Ag2Al (space group Cmmm) by WC => average DOS within approximately ±0.2 eV of the Fermi level 0.257 states/eV per atom